Calculations on ThRh4Si6 in P-6m2 with anisotropic Eliashberg theory in PBEsol yield a T_c (aniso. Eliashberg) of 3.2 K.

Calculations on Sr2CoTaO6 in Fm-3m with r2SCAN yield an electronic dielectric constant of 5.60, a lowest optic-mode frequency ω_opt,min of 43 1/cm, a wavenumber of the highest vibrational mode at the Brillouin zone center with TO–LO splitting of 859 1/cm, a greatest of the three principal refractive indices of 2.37 and a largest principal Born effective charge of Ta of 7.78 e.

With r2SCAN+rVV10, we obtain for Cu4TeS3 in P-43m a magnetization M of 0.00 μB per atom.

Calculations on Rh3Pb7 in Im-3m with r2SCAN yield an average volume per atom of 23.7 Å³/atom.

Calculations on Lu2H5 in R-3m with r2SCAN+rVV10 yield a magnetization M of 0.00 μB per atom.

Calculations on RbCdVSe4 in I-4 with r2SCAN+rVV10 yield a static dielectric constant ε_0 of 11.5.

With r2SCAN, of the electrons alone, we obtain for Pb2Fe(CN)6 in P-3 a linear birefringence of 0.102 and an index of refraction of 1.999.

With r2SCAN+rVV10, we obtain for KSn2SbTe4 in R-3m a magnetization M of 0.00 μB per atom.

Calculations on CaTi3N4 in C2/m with r2SCAN yield a compression modulus of 212 GPa.

With r2SCAN+rVV10, we obtain for NaTl2NbTe4 in I-42m a magnetization M of 0.00 μB per atom.

With r2SCAN+rVV10, we obtain for RbICl2 in R-3m an ω_max(Γ) without LO-TO splitting of 265 1/cm, a position of the strongest Raman peak between 120 and 400 cm⁻¹ of 265 1/cm, a dS/dΩ of the strongest Raman line within 120–400 cm⁻¹ of 736.3 10⁻⁹ per cm and steradian, a differential Raman cross-section per unit volume summed over all non-LO lines between 120 and 400 cm⁻¹ of 736.3 10⁻⁹ per cm and steradian and an area of the dominant Raman band in the 120–400 cm⁻¹ window normalised to the whole-spectrum area of 34 %.

Calculations on NaAuTe in Pnma with r2SCAN yield a calculated E_gap of 1.59 eV.

Calculations on WB2Se2S2 in P3m1 with rev-vdW-DF2 yield a ΔH_f of -0.45 eV/atom.

Calculations on RbTlI3Br in I4mm with r2SCAN, of the electrons alone, at long wavelengths yield a linear birefringence of 0.995.

Experimentally, Sb2S3 (amorphous, orange) has a formation enthalpy of -147.3 kJ/mol, or -0.3053 eV/atom (298 K). With r2SCAN+rVV10, we obtain for Sb2S3 in P2_1/m a ΔH_f of -0.30 eV/atom.

With HSE06, we obtain for ordered Sn0.5Si0.5F3 in P3 a calculated E_gap of 6.25 eV.